Computed values

Compound & Symmetry & Functional & Remark & Result \\
\hline
Co$_{2}$VSiGe & Cmcm, no. 63 & HSE06 & doubtful: the cells may be in different spin or electronic states, so their differences needn't come from the stated change & magnetic moment 0.74 μB/atom \\
cubic CaSiO$_{3}$ perovskite & Pm-3m, no. 221 & PBEsol & - & lattice constant a 3.571 Å \\